DFT results

With DFT-r2SCAN, we obtain for Ga2TcHf2 (P4/mbm) a ΔEf of -0.57 eV atom⁻¹.
Calculations on In2Mg6N (P4/mmm) with DFT-r2SCAN yield a ΔEf of -0.31 eV atom⁻¹.